We ran r2SCAN on Sr3Si2Sb4 in No. 15 (remark: without LO-TO splitting) and found that its highest Γ-point phonon frequency is 435 cm^-1.
We ran r2SCAN on ordered W0.5Mo0.5S3 in No. 99 and found that its crystallographic density D_x is 3.261 g/cm³, its avg. NN distance r_NN is 2.209 Å, its lattice parameter a is 6.331 Å, its lattice constant c is 5.998 Å and its S-site bond distance averaged over the first neighbor shell is 2.275 Å.
We ran MACE-MPA-0 (machine-learned potential) on CoPt2Cu in No. 47 and found that its incompressibility is 209 GPa.
We ran PBE on ordered AlAs0.75Sb0.25 in No. 8 and found that its effective mass of electrons is 0.12 m₀.